- Y5RhPd4 (P4/mmm), (101) surface, 6.8 Å film: r2SCAN meta-GGA mean NN distance 2.814 Å, vertical distance between the film's topmost and bottommost nuclei 5.405 Å, minimum nearest-neighbour distance 2.631 Å
- monoclinic ZrTi2Nb6(010) (C2/m), 9.2 Å thick film: AM05 (remark: doubtful: it includes the strain energy of another functional's geometry) surface energy 2.17 J m⁻²
- tetragonal Zr4FeAg(110) (P4/mcc), 9.2 Å thick film: r2SCAN meta-GGA work function Φ 3.18 eV
- AgGa2Se4 (P-42m), neutral Se vacancy, 28-atom cell, from the pure elements: DFT (PBEsol) energy of formation 1.26 eV
- monoclinic MgCd2Se3 (Cc): r2SCAN meta-GGA m_e* 0.15 m_0
- orthorhombic CsKCdSn (Amm2), neutral Cs self-interstitial, 32-atom cell, μ_i = μ_i(pure element): DFT (PBEsol) energy of formation 0.65 eV
- tetragonal BaPt4Si4(001) (I4/m), 6.9 Å thick film: r²SCAN+SOC (remark: doubtful: it includes the strain energy of another functional's geometry) surface energy 1.14 J m⁻²
- trigonal Mn2Ga2Si(10-10) (P-3m1), 10.4 Å thick film: PBEsol+DMFT largest lasting magnetic moment of any d shell in the paramagnetic regime 3.424 μB, maximum instantaneous local moment of a d shell 3.582 μB
- monoclinic Au4Ag(110) (C2/m), 10.3 Å thick film: HSE06 hybrid DFT work function Φ 4.70 eV
- hexagonal Ti6PtGe2 (P-62m): HSE12s density of states within about 0.4 eV of the Fermi energy 0.724 states/eV per atom
- trigonal Sn3SeTe2(11-20) (P-3m1), 8.7 Å thick film: WC (remark: doubtful: it includes the strain energy of another functional's geometry) surface energy 0.41 J m⁻²
- zeta-V4C3(10-11), 10.0 Å thick film: r2SCAN meta-GGA mean NN distance 1.965 Å, vertical distance between the film's topmost and bottommost nuclei 9.538 Å, minimum nearest-neighbour distance 1.875 Å
- tetragonal MnIr2Al3(101) (P4/mmm), 11.2 Å thick film: HSE12 total magnetic moment per atom 0.60 μB/atom
- rhombohedral Fe6Co(11-20) (R-3), 15.7 Å thick film: MACE-MPA-0 (machine-learned potential) surface energy 2.76 J m⁻²
- orthorhombic ScPt2Ga7 (Fmmm), Si-for-Ga substitution (12-fold site), 1 out of 21: MS-PBEl density of states within about 0.4 eV of the Fermi energy 0.273 states/eV per atom
- tetragonal SnGe2 (I41/amd), In-for-Sn substitution, 1 out of 10: DFT-LDA substitution energy 0.39 eV
- monoclinic LiBaBO3 (P21/c): DD-RSH-CAM calculated largest energy gap near the Fermi level 8.343 eV, calculated energy gap between occupied and unoccupied states 8.343 eV
- tetragonal Cu2CoBr4(101) (I-42m), 14.8 Å thick film: HISS (remark: doubtful: it includes the strain energy of another functional's geometry) surface energy 0.09 J m⁻²
- Li2ZnSiS4 (I-4), (100) surface, 5.5 Å film: DFT (PBEsol) electron affinity χ 3.12 eV
- tetragonal V7Co(100) (I4/mmm), 6.2 Å thick film: MEAM (force field) surface energy 2.50 J m⁻²
- tetragonal RuIr8 (I4/mmm): HISS calculated band-gap energy 0.00 eV
- trigonal Mg3Y3CuZnGa (P3), neutral Y-site vacancy, calculated in a cell of 27 atoms: HSE06 hybrid DFT density of states within about 0.4 eV of the Fermi energy 0.606 states/eV per atom
- triclinic ordered ZnSn0.25Ge0.25Si0.5As2 (P1): r2SCAN meta-GGA calculated density 5.032 g/cm³, mean NN distance 2.389 Å, cell length a 6.937 Å, b 6.944 Å, c lattice constant 8.049 Å, avg. distance from Ge to its 4 NNs 2.510 Å
- tetragonal Fe5CoNi4 (P4/mmm), Zn-for-Fe substitution (site 2 of 3), 20% Zn-doped: r2SCAN meta-GGA density of states within about 0.4 eV of the Fermi energy 0.625 states/eV per atom, spin polarization near the Fermi level -55.22 %, net spin magnetization integrated over the cell 15.42 μB, maximum local spin moment 2.980 μB